Crystal  Space group  Case  Functional  Long-wave refractive index by independent particles  Long-wave birefringence by independent particles  measured
KLi3S2  P4/nmm  gap: HSE06, wavelength: 589, thickness: 500  r2SCAN+rVV10 with independent particles and HSE06's gap, at long wavelengths  1.91  0.013  -
K4S2Se  R-3m  gap: G0W0, wavelength: 589, thickness: 500  r2SCAN+rVV10 with independent particles and G0W0's gap, at long wavelengths  1.93  0.569  -
Bi2Si2O7  P-1  gap: HSE06, wavelength: 589, thickness: 500  r2SCAN with independent particles and HSE06's gap, at long wavelengths  1.96  0.046  -
perovskite cesium calcium hydride  Pm-3m  gap: G0W0, wavelength: 589, thickness: 500  r2SCAN with independent particles and G0W0's gap, at long wavelengths  1.66  0.000  -
BaYCuSe3  Cmcm  gap: HSE06, wavelength: 589, thickness: 500  r2SCAN+rVV10 with independent particles and HSE06's gap, at long wavelengths  2.55  0.074  -
Br5Cs3Mg  I4/mcm  gap: HSE06, wavelength: 589, thickness: 500  r2SCAN+rVV10 with independent particles and HSE06's gap, at long wavelengths  1.69  0.002  -
LaO2Rb  R-3m  gap: HSE06, wavelength: 589, thickness: 500  r2SCAN with independent particles and HSE06's gap, at long wavelengths  1.85  0.081  -
lithium triborate (LiB3O5)  Pna21  gap: HSE06, wavelength: 589, thickness: 500  r2SCAN with independent particles and HSE06's gap, at long wavelengths  1.65  0.005  LiB3O5 (orthorhombic, Pna21): refractive index = 1.565 (single crystal, at 1064 nm, least principal value), size of the birefringence = 0.046 (single crystal, at 532 nm)
As4Ga2GeK2  Ibam  gap: HSE06, wavelength: 808, thickness: 500  r2SCAN with independent particles and HSE06's gap, at long wavelengths  2.89  0.302  -
Cs2BaBr4  I-42d  gap: HSE06, wavelength: 589, thickness: 500  r2SCAN+rVV10 with independent particles and HSE06's gap, at long wavelengths  1.77  0.012  -
AlCs2S4Sc  C2/c  gap: HSE06, wavelength: 589, thickness: 500  r2SCAN with independent particles and HSE06's gap, at long wavelengths  1.97  0.018  -
LiSbSr  P63/mmc  gap: HSE06, wavelength: 589, thickness: 500  r2SCAN with independent particles and HSE06's gap, at long wavelengths  2.89  0.180  -
Ba3TaVO8  P-3  gap: HSE06, wavelength: 589, thickness: 500  r2SCAN with independent particles and HSE06's gap, at long wavelengths  2.00  0.014  -
AlPSi  Pnma  gap: HSE06, wavelength: 589, thickness: 500  r2SCAN with independent particles and HSE06's gap, at long wavelengths  2.99  0.093  -
ordered Cs0.625Na0.375Br  Pmmm  gap: G0W0, wavelength: 589, thickness: 500  r2SCAN+rVV10 with independent particles and G0W0's gap, at long wavelengths  1.59  0.003  -
Cl2IMoN  P-1  gap: HSE06, wavelength: 589, thickness: 500  r2SCAN+D4 with independent particles and HSE06's gap, at long wavelengths  2.62  0.442  -
AlGe2O5(OH)  Pnma  gap: G0W0, wavelength: 589, thickness: 500  r2SCAN with independent particles and G0W0's gap, at long wavelengths  1.79  0.048  -
CaLu2O4  Fd-3m  gap: HSE06, wavelength: 589, thickness: 500  r2SCAN with independent particles and HSE06's gap, at long wavelengths  1.86  0.000  -
O6Sr2TaV  C2/m  gap: own, wavelength: 589, thickness: 500  r2SCAN+U with independent particles and r2SCAN+U's gap, at long wavelengths  2.30  0.086  -
Sr5Mn5O13  P4/m  gap: own, wavelength: 589, thickness: 500  r2SCAN+U with independent particles and r2SCAN+U's gap, at long wavelengths  2.79  0.496  -
Cl2Pd3S3Se  Cm  gap: HSE06, wavelength: 2000, thickness: 500  r2SCAN+rVV10 with independent particles and HSE06's gap, at long wavelengths  3.14  0.575  -
LuAlSe3  Pnma  gap: HSE06, wavelength: 589, thickness: 500  r2SCAN+rVV10 with independent particles and HSE06's gap, at long wavelengths  2.39  0.094  -
AuK3N6  P-3m1  gap: HSE06, wavelength: 589, thickness: 500  r2SCAN+rVV10 with independent particles and HSE06's gap, at long wavelengths  1.87  0.388  -
I7STa3  P3m1  gap: HSE06, wavelength: 808, thickness: 500  r2SCAN+rVV10 with independent particles and HSE06's gap, at long wavelengths  2.85  0.315  -
FeNiSb2Zr2  I-42d  gap: HSE06, wavelength: 589, thickness: 500  r2SCAN+rVV10 with independent particles and HSE06's gap, at long wavelengths  4.15  0.038  -
AgCl6MoPd  C2/m  gap: HSE06, wavelength: 589, thickness: 500  r2SCAN+U+rVV10 with independent particles and HSE06's gap, at long wavelengths  2.40  0.045  -
AuCsSe3  C2/c  gap: HSE06, wavelength: 589, thickness: 500  r2SCAN+rVV10 with independent particles and HSE06's gap, at long wavelengths  2.62  0.385  -
Cu2O3Sr  Cmmm  gap: own, wavelength: 589, thickness: 500  r2SCAN with independent particles and r2SCAN's gap, at long wavelengths  2.97  1.867  -
calcium pentafluoroaluminate (CaAlF5)  Pnma  gap: HSE06, wavelength: 589, thickness: 500  r2SCAN with independent particles and HSE06's gap, at long wavelengths  1.38  0.004  -
magnesium tetraphosphide (MgP4)  P21/c  gap: HSE06, wavelength: 589, thickness: 500  r2SCAN with independent particles and HSE06's gap, at long wavelengths  2.98  0.219  -
NaLaW2O8  I-4  gap: HSE06, wavelength: 589, thickness: 500  r2SCAN with independent particles and HSE06's gap, at long wavelengths  1.97  0.036  NaLaW2O8 (I41/a): refractive index = 1.95 (single crystal, approximate, 1% Nd-doped laser crystal)
germylrubidium (RbGeH3)  Pnma  gap: HSE06, wavelength: 589, thickness: 500  r2SCAN+rVV10 with independent particles and HSE06's gap, at long wavelengths  1.90  0.038  -